crystal; system; method; remark; co-adsorption energy of both molecules before reaction (negative if bound) [eV]; reaction energy from the separated reactants to the separated products [eV]; reaction energy from the separated reactants to the separated products, at the best site found [eV]; final-state energy before desorption, relative to the separated reactants [eV]
α-cristobalite SiO2(101) with 2.4 -OSi(CH3)3 nm⁻² and 2.4 OH nm⁻²; etch step (*O)Si(CH3)3 + HF(g) + MeOH(g) → (*O)SiF(CH3)2 + CH3OH(g) + CH4(g) (HF replacing CH3, with MeOH as the proton's relay), 1.63 nm² cell; r2SCAN+rVV10; not checked against measurements; -1.35; -1.84; -2.02; -2.79